First-principles data

r2SCAN predicts that NaHoSe2 in R-3m has a shear modulus of 29 GPa and a Young's modulus of 71 GPa.